- Ti atom inserted into amorphous Zr41Si11N48, relaxed from the largest voids, site-averaged: r2SCAN (remark: this method missed its lab check; a learned potential made the glass; the electronic state varies in some hops; single hops understate the barrier to diffusion) energy barrier of the most facile single hop 1.02 eV
- AlH(CH3)2* → AlH(CH3)* + CH3* over NiAl(110) terminated by Al and Ni, CH2CHCH2 precoverage 3.2 nm⁻², slab area 0.94 × 10⁻¹⁴ cm² per cell: optB88-vdW//rev-vdW-DF2 (remark: the same calculation in rev-vdW-DF2 missed its lab check on clean surfaces' barriers; the saddle has no imaginary mode on a rigid slab) ETS − EIS, with the adsorbed reactant as initial state 0.38 eV, ETS − E(separately adsorbed products) 0.17 eV, Ea,app (from the gas-phase reactant) -1.37 eV, transition-state energy relative to that on the clean surface, both referenced to the gas phase -0.07 eV
- wurtzite GaN [P63mc], Al on Ga's site next to a vacancy of Ga, charge -3, C1 symmetry: RPBE at r2SCAN's lattice smallest bond length r(Al–N) at the defect centre 1.800 Å
- zinc blende Ge0.5Si0.5 [F-43m], Rh_Ge center, ordered cell, neutral defect with 1 unpaired spin, defect density 1e20 cm⁻³: PBEsol (partly with r2SCAN force constants) + T-matrix and Boltzmann transport (remark: the same calculation in r2SCAN missed its lab check; leaves out scattering by the defect's spin or reorientation; rough, as its electronic state depends on the k-points; the real, disordered material conducts heat much less well) κL (300 K, boundary MFP 20 nm) 6.93 W/m-K, κL (300 K, boundary MFP 100 nm) 13.2 W/m-K, κL (300 K, boundary MFP 1000 nm) 20.0 W/m-K
- N diffusion along the coincidence interface of Mo(110) with β-Si3N4(0001), 15:2 coincidence cell, rotation angle 19.5°, Si3N4 strained by 3.6% and 1.5%: r2SCAN (remark: this method missed its lab check; an idealized interface) ΔE for moving the solute from its most stable bulk Mo site to the segregation site (negative = downhill) -2.03 eV
- reaction Ru(hfac)2(CO)2* → Ru(CF3C(O)CC(CF3)O)(hfac)(CO)2* + H* on Ru(0001) precovered with 5.0 H per nm², 1.59 nm² cell, hfac: hexafluoroacetylacetonate: r2SCAN+rVV10//rev-vdW-DF2 (remark: the same calculation in rev-vdW-DF2 missed its lab check on clean surfaces' barriers; the search may have missed a lower arrangement of the layer; any barrier to entering the layer is left out) Ea,app (from the gas-phase reactant) -3.25 eV
- InGaZnO4 [P2/m], Re_Ga center, Ga and Zn ordered in rows, charge +1, spin 3/2, about C1 symmetry, nucleus: O with 1 Re at 1.93 Å and 2 Zn at 1.98 to 2.07 Å, 1.93 Å from the atom with the most spin: HSE06 ¹⁷O Fermi contact term -9.02 MHz, ¹⁷O dipolar hyperfine coupling T (A∥ = a_iso + 2T) 5.36 MHz, quadrupolar coupling constant χ of oxygen-17 -4.55 MHz, EFG asymmetry parameter η 0.55, site spin magnetisation (Voronoi-cell integration) 0.153 electrons, atomic s spin population ρs (PAW sphere) 0.003 electrons
- the reaction Al(CH3)I* → Al(CH3)* + I* on Al/Cu-terminated η2-CuAl(001) (axes b < c < a): r2SCAN+rVV10//rev-vdW-DF2 (remark: the same calculation in rev-vdW-DF2 missed its lab check; the saddle has no imaginary mode on a rigid slab) ETS − EIS, with the adsorbed reactant as initial state 0.25 eV
- polar orthorhombic (Pca21) ZrO2 with Si on 3.12% of the cation sites and Sn on 3.12% of the cation sites, stress-free, one quasi-random Zr30SiSnO64 cell: HSE06 (remark: not checked against measurements) Hill-averaged bulk modulus 179 GPa, GH 90 GPa
- In2O3 (amorphous), In atom (bonded to 6 O; 3.08 Å from the defect) at an O vacancy (charge +2; the missing O was bonded to 4 In; nearest metals In at 2.4 Å, In at 2.4 Å, In at 2.4 Å, In at 2.5 Å and In at 3.1 Å): r2SCAN (remark: such values missed their lab check, which had only other elements; a learned potential made the glass; the sign means little, as η is near 1) ¹¹⁵In NMR quadrupolar coupling parameter C_Q 149 MHz, EFG asymmetry parameter η 0.94
- In–As bond cleavage in In(OH)2(H2O)-AsH2 (a cluster model of InAs) by HF in aqueous solution, plus 2 explicit H2O, etchant conc. 1 M, route beginning with attachment of the incoming group to the metal: ωB97M-V/SMD//B3LYP-D4 (remark: this method missed its lab check; includes the metal's uptake of water; the metal may hold too few waters) ΔG of the reactant complex vs. separated reactants (25 °C) -17.5 kJ/mol, Gibbs free energy change at 25 °C from the separated reactants to transition state 1 (In-F bond-forming step) 4.2 kJ/mol, G_rel of the 1st intermediate (intact bond, new metal-bound group other than H2O, T = 25 °C, referenced to separated reactants) -33.0 kJ/mol, Gibbs energy ΔG at 25 °C of transition state 2 (2 hydrogen transfers) referenced to infinitely separated reactants 69.6 kJ/mol, Gibbs free energy of the second intermediate (bond intact, new non-water ligand on the metal) relative to the separated reactants at 25 °C 17.5 kJ/mol, Gibbs energy ΔG of the In–As bond-breaking transition state TS3 at 25 °C referenced to infinitely separated reactants 22.8 kJ/mol
- OH adsorbed on the Rh(211) surface with 1.7 preadsorbed Cp ligands per nm², slab area 1.78 × 10⁻¹⁴ cm² per cell: r2SCAN+rVV10//rev-vdW-DF2 (remark: the same calculation in rev-vdW-DF2 missed its lab check on clean surfaces; the search may have missed a lower arrangement of the layer; the slab's lower magnetic state isn't used; the clean surface's cell may differ in width) ΔΔE_ads vs. clean surface (positive = weaker binding) 0.04 eV